DFT results

Within r2SCAN meta-GGA, CaHfRh2 [P4/mmm] is found to have a Ca-3d N(E_F) per eV per Ca atom of 0.18, a Hf-5d N(E_F) per eV per Hf atom of 0.28 and a Rh-4d N(E_F) per eV per Rh atom of 0.29.